First-principles data

Formula, Space group, Method, "N_v*K* (electrons, HSE06)", HSE06 conduction-band effective mass in the light-mass direction [m0], Effective mass m* of electrons along the axis of largest mass from the HSE06 hybrid functional [m0], min[E_CB2(k) − E_CB1(k)] for k near the CBM (HSE06) [eV], Assured electron complexity factor (HSE06), Assured DOS mass m_d* for electrons from HSE06 [m0]
orthorhombic PoO(TeO3), No. 62, HSE06 hybrid DFT, 4.7, 0.34, 1.98, 0.00, 4.7, 1.80